{"compound": "MgCd3STe3", "space_group": "P3m1", "method": "DFT-PBEsol", "harmonic mean of the directional hole effective masses [mₑ]": 0.229, "Voigt–Reuss–Hill shear modulus [GPa]": 13.89, "Young's modulus E in the Hill approximation [GPa]": 37.57, "C11 [GPa]": 62.38, "C12 [GPa]": 34.84}